We ran r²SCAN+rVV10 on Mg and Mo co-doped wurtzite GaN (25% and 8.33% of cation sites, respectively) (stress-free, Ga32Mg12Mo4N48 SQS supercell, one configuration) (remark: the gap is narrow, which makes responses unsure) and found that its mean Born effective charge of Ga (perpendicular to c) is 2.72 e, its mean Born effective charge of Ga (along c) is 2.84 e, its mean Born effective charge of Mo (perpendicular to c) is 3.39 e, its mean Born effective charge of Mo (along c) is 4.09 e, its mean Born effective charge of Mg (perpendicular to c) is 1.93 e and its mean Born effective charge of Mg (along c) is 2.06 e.